First-principles data

a-SiO2 (4.1 OH/nm²), O atom (in C7H8OSi; bonded to C and Si; accepting an H bond from O) of the adsorbed product of the step O-H* + O-SiPh(OMe)2* → (O)2SiPh(OMe)* + MeOH (earlier: SiPh(OMe)3 binds at O-H and loses OMe as MeOH), 0.69 nm⁻² coverage by PBEsol ΔSCF on r2SCAN+rVV10 geometries (remark: its lab check passed, but had no case like this; one small patch, and a learned potential made the glass; the surface is metastable, as it has a lower form; the product may have lower forms) -> O 1s BE (vs. E_vac of the adsorbate-free surface, one-point calibration to experiment) 538.41 eV, O 1s binding energy shift relative to the substrate peak 0.25 eV